DFT results

Within DD-r2SCANH with spin-orbit coupling, Se₄Sn₃Sr (Pm, monoclinic) is found to have an excess of the smallest direct bandgap over the fundamental bandgap at the DD-r2SCANH level of 0.05 eV. Nd3WO6(BO3) (P63) was studied in DD-r2SCANH (remark: 4f levels left out), where its excess of the smallest direct bandgap over the fundamental bandgap at the DD-r2SCANH level equals 0.03 eV. Within DD-r2SCANH with spin-orbit coupling, ordered Ga₀.₅Al₁.₅O₃ (P1̄, triclinic) is found to have an excess of the smallest direct bandgap over the fundamental bandgap at the DD-r2SCANH level of 0.16 eV. HT-clinoenstatite MgO₃Si was studied in DD-r2SCANH, where its excess of the smallest direct bandgap over the fundamental bandgap at the DD-r2SCANH level equals 0.15 eV. Ag2WSe4 (I-42m) was studied in DD-r2SCANH with spin-orbit coupling, where its excess of the smallest direct bandgap over the fundamental bandgap at the DD-r2SCANH level equals 0.32 eV. stannite BeCu₂S₄Sn was studied in DD-r2SCANH with spin-orbit coupling, where its excess of the smallest direct bandgap over the fundamental bandgap at the DD-r2SCANH level equals 0.00 eV. CdCu₂S₃SeTi (Cm, monoclinic) was studied in DD-r2SCANH with spin-orbit coupling, where its excess of the smallest direct bandgap over the fundamental bandgap at the DD-r2SCANH level equals 0.18 eV. Within DD-r2SCANH with spin-orbit coupling, CuO₂Rb (Cmcm, orthorhombic) is found to have an excess of the smallest direct bandgap over the fundamental bandgap at the DD-r2SCANH level of 0.39 eV. Within DD-r2SCANH with spin-orbit coupling, CuNa₂P (Cmcm, orthorhombic) is found to have an excess of the smallest direct bandgap over the fundamental bandgap at the DD-r2SCANH level of 0.19 eV. Within DD-r2SCANH with spin-orbit coupling, O₃Rb₂Te (C2/m, monoclinic) is found to have an excess of the smallest direct bandgap over the fundamental bandgap at the DD-r2SCANH level of 0.14 eV. Within DD-r2SCANH with spin-orbit coupling, SrSeO3 (Pnma) is found to have an excess of the smallest direct bandgap over the fundamental bandgap at the DD-r2SCANH level of 0.10 eV. CdMgSSe (P3m1, trigonal) was studied in DD-r2SCANH with spin-orbit coupling, where its excess of the smallest direct bandgap over the fundamental bandgap at the DD-r2SCANH level equals 0.00 eV. In₃S₆Sc (R3, rhombohedral) was studied in DD-r2SCANH with spin-orbit coupling, where its excess of the smallest direct bandgap over the fundamental bandgap at the DD-r2SCANH level equals 0.12 eV. Within DD-r2SCANH with spin-orbit coupling, K₂PtSe₂ (Immm, orthorhombic) is found to have an excess of the smallest direct bandgap over the fundamental bandgap at the DD-r2SCANH level of 0.53 eV. Within DD-r2SCANH with spin-orbit coupling, InSiTe3 (P-31m) is found to have an excess of the smallest direct bandgap over the fundamental bandgap at the DD-r2SCANH level of 0.37 eV. Cd₂SSe₂Zn (Cmc2₁, orthorhombic) was studied in DD-r2SCANH with spin-orbit coupling, where its excess of the smallest direct bandgap over the fundamental bandgap at the DD-r2SCANH level equals 0.00 eV. Within DD-r2SCANH with spin-orbit coupling, Ag₂O₄Te (C2/c, monoclinic) is found to have an excess of the smallest direct bandgap over the fundamental bandgap at the DD-r2SCANH level of 0.00 eV. As₄Si₂Sr₃ (C2/c, monoclinic) was studied in DD-r2SCANH with spin-orbit coupling, where its excess of the smallest direct bandgap over the fundamental bandgap at the DD-r2SCANH level equals 0.00 eV. Ca2P6O17 (P21) was studied in DD-r2SCANH, where its excess of the smallest direct bandgap over the fundamental bandgap at the DD-r2SCANH level equals 0.03 eV. Cl₅SrY (C2/c, monoclinic) was studied in DD-r2SCANH with spin-orbit coupling, where its excess of the smallest direct bandgap over the fundamental bandgap at the DD-r2SCANH level equals 0.09 eV. Within DD-r2SCANH with spin-orbit coupling, Be₄CdTe₅ (I4̄, tetragonal) is found to have an excess of the smallest direct bandgap over the fundamental bandgap at the DD-r2SCANH level of 0.67 eV. O₁₅Pb₅Ti₃Zr₂ (Pmm2, orthorhombic) was studied in DD-r2SCANH with spin-orbit coupling, where its excess of the smallest direct bandgap over the fundamental bandgap at the DD-r2SCANH level equals 0.17 eV. Within DD-r2SCANH, ClCrHoO₄ (C2/m, monoclinic) (remark: 4f levels left out) is found to have an excess of the smallest direct bandgap over the fundamental bandgap at the DD-r2SCANH level of 0.36 eV. AgZn2InS4 (I-4) was studied in DD-r2SCANH with spin-orbit coupling, where its excess of the smallest direct bandgap over the fundamental bandgap at the DD-r2SCANH level equals 0.00 eV. Within DD-r2SCANH, CuS₂Sm (P2₁/c, monoclinic) (remark: 4f levels left out) is found to have an excess of the smallest direct bandgap over the fundamental bandgap at the DD-r2SCANH level of 0.00 eV. B₆GaO₁₈ScSr₆ (R3̄, rhombohedral) was studied in DD-r2SCANH with spin-orbit coupling, where its excess of the smallest direct bandgap over the fundamental bandgap at the DD-r2SCANH level equals 0.10 eV. Ag₂BaS₄Si (I222, orthorhombic) was studied in DD-r2SCANH with spin-orbit coupling, where its excess of the smallest direct bandgap over the fundamental bandgap at the DD-r2SCANH level equals 0.27 eV. Within DD-r2SCANH, KNa2BN2 (I4/mmm) is found to have an excess of the smallest direct bandgap over the fundamental bandgap at the DD-r2SCANH level of 0.43 eV. Within DD-r2SCANH with spin-orbit coupling, Cd₂GeP₄Sn (I4̄, tetragonal) is found to have an excess of the smallest direct bandgap over the fundamental bandgap at the DD-r2SCANH level of 0.00 eV. Within DD-r2SCANH with spin-orbit coupling, Ag₂CaS₂ (P3̄m1, trigonal) is found to have an excess of the smallest direct bandgap over the fundamental bandgap at the DD-r2SCANH level of 0.00 eV. ordered Hg₀.₅Zn₀.₅S (I4̄2d, tetragonal) was studied in DD-r2SCANH with spin-orbit coupling, where its excess of the smallest direct bandgap over the fundamental bandgap at the DD-r2SCANH level equals 0.00 eV. Within DD-r2SCANH with spin-orbit coupling, CaNbO4 (P-1) is found to have an excess of the smallest direct bandgap over the fundamental bandgap at the DD-r2SCANH level of 0.05 eV.